Calculated properties

Y2InSbO7 (Imma) / r2SCAN meta-GGA / vibrational frequency with the highest IR intensity 381 1/cm / intensity of the strongest IR band 1277 km/mol / total infrared intensity 8589 km/mol / maximum polar-mode LO frequency ωLO 795 1/cm
Sr3Te2Se (P-3m1) / r2SCAN+rVV10 and r2SCAN / vibrational frequency with the highest IR intensity 127 1/cm / intensity of the strongest IR band 662 km/mol / total infrared intensity 1027 km/mol / maximum polar-mode LO frequency ωLO 181 1/cm
CsCl-type TlI (Pm-3m) / r2SCAN+rVV10 and r2SCAN / vibrational frequency with the highest IR intensity 35 1/cm / intensity of the strongest IR band 184 km/mol / total infrared intensity 184 km/mol / maximum polar-mode LO frequency ωLO 88 1/cm
SrB4O6F2 (P-1) / r2SCAN meta-GGA / vibrational frequency with the highest IR intensity 1103 1/cm / intensity of the strongest IR band 2136 km/mol / total infrared intensity 10376 km/mol / maximum polar-mode LO frequency ωLO 1515 1/cm
Y2Ti4O11 (C2/c) / r2SCAN meta-GGA / vibrational frequency with the highest IR intensity 249 1/cm / intensity of the strongest IR band 2031 km/mol / total infrared intensity 22971 km/mol / maximum polar-mode LO frequency ωLO 851 1/cm
SrGa2O4 (P21) / r2SCAN meta-GGA / vibrational frequency with the highest IR intensity 506 1/cm / intensity of the strongest IR band 428 km/mol / total infrared intensity 3784 km/mol / maximum polar-mode LO frequency ωLO 801 1/cm
AgI (F-43m) / r2SCAN+rVV10 and r2SCAN / vibrational frequency with the highest IR intensity 104 1/cm / intensity of the strongest IR band 72.3 km/mol / total infrared intensity 72.3 km/mol / maximum polar-mode LO frequency ωLO 120 1/cm; vs observed: AgI (β, wurtzite, P63mc): zone-centre LO phonon = 124 cm⁻¹ (single crystal, A1)
Ba3CrO6 (Cmc21) / r2SCAN meta-GGA / vibrational frequency with the highest IR intensity 302 1/cm / intensity of the strongest IR band 1232 km/mol / total infrared intensity 5783 km/mol / maximum polar-mode LO frequency ωLO 931 1/cm
sulvanite Cu3NbSe4 (P-43m) / r2SCAN meta-GGA / vibrational frequency with the highest IR intensity 316 1/cm / intensity of the strongest IR band 215 km/mol / total infrared intensity 234 km/mol / maximum polar-mode LO frequency ωLO 320 1/cm
Al2O3 (Pna21) / r2SCAN meta-GGA / vibrational frequency with the highest IR intensity 591 1/cm / intensity of the strongest IR band 265 km/mol / total infrared intensity 3989 km/mol / maximum polar-mode LO frequency ωLO 952 1/cm
TlGeS2 (Pnma) / r2SCAN+rVV10 and r2SCAN / vibrational frequency with the highest IR intensity 288 1/cm / intensity of the strongest IR band 197 km/mol / total infrared intensity 1305 km/mol / maximum polar-mode LO frequency ωLO 433 1/cm
Ba3Sc(CO3)F7 (Cmcm) / r2SCAN meta-GGA / vibrational frequency with the highest IR intensity 1573 1/cm / intensity of the strongest IR band 1173 km/mol / total infrared intensity 5622 km/mol / maximum polar-mode LO frequency ωLO 1605 1/cm